DFT results

* Ni8Si [I4/mmm]: r²SCAN net spin moment 0.43 μ_B/atom
* Co4Ni [Immm], -1.6% biaxial strain in the (100) plane: BEEF-vdW net spin moment 1.45 μ_B/atom
* MoS2 [Pa-3], pressure: 2 GPa: r2SCAN+rVV10 net spin moment 0.67 μ_B/atom
* Ir8Fe [I4/mmm]: r²SCAN net spin moment 0.22 μ_B/atom
* ScCo2 [Fd-3m], on the lattice of UCo2: OFR2 net spin moment 0.58 μ_B/atom
* SnNi6Cr [P4/mmm], [001] axis strained uniaxially by +2%: r²SCAN net spin moment 0.26 μ_B/atom
* CuSiO3 [Pmma], (001) biaxial strain, ε_∥ = -2.4%, ε_⊥ = 0: rev-vdW-DF2 (remark: not the ground state) net spin moment 0.20 μ_B/atom
* Mn2Pd3Ni [C2/m], -2.4% uniaxial strain along [010]: GGA-PBEsol net spin moment 1.50 μ_B/atom
* Co4IrRu [C2/m]: BEEF-vdW net spin moment 1.33 μ_B/atom
* Pd2Co [C2/m], magnetic ordering: ferromagnetic: r²SCAN net spin moment 0.90 μ_B/atom
* MgNi7 [Fm-3m], -1% (001) biaxial strain: WC (remark: doubtful) net spin moment 0.39 μ_B/atom
* PuAl3 [Pm-3m], +1.5% biaxial strain in the (001) plane: LDA net spin moment 0.00 μ_B/atom
* Pt18Fe4CrV [I4/mmm], -1.6% (001) biaxial strain: r²SCAN (remark: not the ground state) net spin moment 1.00 μ_B/atom
* WUB4 [Cmmm]: LDA net spin moment 0.00 μ_B/atom
* GaNi3Pt4 [I4/mmm]: GGA-PBEsol net spin moment 0.31 μ_B/atom
* IrLi4O4 [I4/m]: r²SCAN (remark: not the ground state) net spin moment 0.33 μ_B/atom